Calculated properties

According to rev-vdW-DF2, TiSnS4 (space group P-3m1) (biaxially strained by +0.75% in the (0001) plane) has a strain energy of 1.072 meV atom⁻¹ and a direction-averaged in-plane stress σip (positive for tension) of 1.144 GPa.
At the r2SCAN+D3(BJ) level, K2ZrTeO6 (space group Fm-3m) (remark: doubtful) shows a hole conductivity effective mass (directional harmonic mean) of 1.453 m_0.
According to PBEsol, La2AlSi2 (space group Immm) has a bulk modulus B of 76 GPa.
According to PBEsol, InBNP (space group R3m) has a bulk modulus B of 136 GPa.
At the HSE06+D3 level, H5NCl2 (space group Imm2) (pressure: 2 GPa) shows a theoretical Eg of 7.1 eV.
When AgBr (Fm-3m) is measured, the band gap is 2.68 eV (0 K, indirect). According to HSE06, rocksalt silver(I) bromide has a theoretical Eg of 2.0 eV.
Experiment gives LiI (Fm-3m) a density of 4.08 g/cm³ (298 K, Eu-activated). According to HSE06+D3, LiI (space group P-3m1) has a ρ of 3.414 g/cm^3, an average nearest-neighbour interatomic distance of 2.735 Å, a unit-cell parameter a of 4.609 Å, a unit-cell parameter c of 7.076 Å and a mean distance d_avg of the 7 nearest atoms from the Li site of 3.050 Å.
According to PBEsol, Ag2GeTe2S (space group Cmc21) (at 1 GPa) has a theoretical Eg of 0.0 eV.